Calculated properties

Mo (110), bare, bis(acetylacetonato)dioxomolybdenum adsorbed on a full inhibitor layer of acetic acid (bound by AcOH → C2H3O* + O* + ½ H2; 3.9 per nm²), slab cell with a surface area of 1.54 nm²
functional: r2SCAN+rVV10
minimum O(molecule)–Mo(surface) distance: 2.03 Å
h(Mo) of the precursor above the uppermost heavy atom of the unperturbed layer: -0.1 Å
Bader net charge of the adsorbate: -1.53 e